Simulation summary

We ran MS2 on Bi2Te3 (space group R-3m, No. 166) (-1.5% (0001) biaxial strain) and found that its directionally averaged hole effective mass (harmonic mean) is 0.056 m_e. In experiments on unstrained Bi2Te3 (R-3m), the hole mass is 0.21 m_e (300 K).

We ran PBE+D3(BJ) on AlB2N3 (space group Amm2, No. 38) (at 1 gigapascals) and found that its distance from nitrogen to the furthest atom in its first coordination sphere is 1.651 angstrom and its dilatation ΔV/V is -3.227 %.

We ran DFT-PBEsol on 2H-BaMnO3 (space group P63/mmc) (+1.5% biaxial strain in the (0001) plane, other dimensions held) and found that its net magnetization is 0.6 μ_B/atom.

When a nanosheet of Sb2Te3 is calculated with PW91, the calculated lowest direct bandgap is 0.914 eV.